Calculated properties

Ag2BeSnS4 (I-4), elements: metals; r2SCAN+rVV10; minimum site-exchange energy of two unlike atoms: 1.08 eV
Ruddlesden–Popper Sr<sub>3</sub>Ti<sub>2</sub>O<sub>7</sub> (#139); r²SCAN; calculated band gap E<sub>g</sub>: 2.34 eV; vs expt.: band gap 3.2 eV (layered perovskite)
monoclinic intermetallic LaMg<sub>6</sub>Sn<sub>2</sub> (#12); r²SCAN; density ρ: 3.91 g/cm3; formation energy with respect to competing phases: 65 meV atom⁻¹; energy of cohesion: 2.57 eV/atom; total DOS at the Fermi energy: 0.45 per eV per atom
monoclinic Ge<sub>3</sub>AsP<sub>2</sub> (#12); rev-vdW-DF2; formation energy per atom: -0.02 eV/atom
rhombohedral Zr<sub>8</sub>O<sub>3</sub>N<sub>2</sub> (#166), (01-12) facet; r²SCAN; specific surface energy: 1.49 J/m2
monoclinic intermetallic Co<sub>3</sub>Ir<sub>7</sub> (#12), single gallium impurity atom; r²SCAN; Ga solution energy E<sub>sol</sub>: -0.58 eV; enthalpy of solution of Ga at saturation: 0.28 eV; Ga impurity relaxation volume Ω<sub>rel</sub>: 3.0 Å3
Ga2TeS (P3m1); an optimally tuned hybrid with spin-orbit coupling; calculated band gap E<sub>g</sub>: 1.79 eV
tetragonal hafnium telluride (Hf<sub>3</sub>Te) (#82); r²SCAN; volume: 22.0 Å3/atom
Ti7RuV16O32 (I222); HSE; volume: 11.0 Å3/atom
La7YSc8O24 (Cm); HSE; calculated fundamental gap including spin–orbit effects: 5.90 eV; density ρ: 5.71 g/cm3; formation energy with respect to competing phases: 9 meV atom⁻¹
TbAuAl2 (Cmcm); r²SCAN (remark: 4f moments left out); magnetic moment per atom: 0.00 μB per atom
triclinic Bi<sub>2</sub>O<sub>2</sub>(SO<sub>3</sub>) (#1); G0W0 with spin-orbit coupling; calculated band gap E<sub>g</sub>: 3.15 eV